Calculated properties

Formula & Symmetry & Functional & Remark & Result \\
\hline
CrWSi4 & F222, No. 22 & DFT (r2SCAN) & - & electronic density of states near the Fermi level (within about 0.4 eV) 0.267 states/eV per atom; ω_max(Γ) of the simulation cell 476.6 cm^-1 \\
HfSn3S3Se5 & P3m1, No. 156 & rev-vdW-DF2 & doubtful: it includes the strain energy of another functional's geometry & ΔH_f -0.64 eV per atom \\